r2SCAN gives ordered Mg0.5Zn0.5S (Pna2_1) a mass per unit volume of 3.02 g/cc, a decomposition energy ΔE_d (compound minus competing phases) of 23 meV per atom and a cohesive energy E_c of 3.58 eV per atom.

r2SCAN predicts that Gd3Y13O24 (P1) has a mass per unit volume of 5.54 g/cc, a decomposition energy ΔE_d (compound minus competing phases) of 1 meV per atom and a cohesive energy E_c of 7.19 eV per atom.

PBEsol predicts that layered perovskite Sr2MoO4 (001) (I4/mmm) has a γ_surf of 0.82 J/m^2.

r2SCAN+rVV10 predicts that MnAlCl6 (021) (C2) has a γ_surf of 0.23 J/m^2.

r2SCAN predicts that CuZn3InS5 (011) (C222_1) has an E_vac − E_VBM of 5.36 eV.

r2SCAN predicts that a Cu(i) center in TiW3 (Fm-3m) has a ΔV on adding one Cu atom of 19.6 Å^3 and a change in the cell's net magnetic moment due to a single copper interstitial of 0.00 Bohr magnetons.

r2SCAN predicts that an O(i) center in Nb2Be3Si (Fmmm) has a binding energy of a single interstitial O atom of 1.83 eV, a ΔV on adding one O atom of 6.5 Å^3 and a change in the cell's net magnetic moment due to a single oxygen interstitial of 0.00 Bohr magnetons.

r2SCAN predicts that BaSr2I6 (C2/c) has a mass per unit volume of 4.23 g/cc, a decomposition energy ΔE_d (compound minus competing phases) of 15 meV per atom and a cohesive energy E_c of 3.44 eV per atom.